Calculated properties

We ran r2SCAN+U+rVV10 on CsFe2PdCl8 (C2/m) and found that its minimum iron–chlorine bond distance d<sub>min</sub> is 2.18 Å, its minimum palladium–chlorine bond distance d<sub>min</sub> is 2.41 Å and its minimum cesium–chlorine bond distance d<sub>min</sub> is 3.45 Å.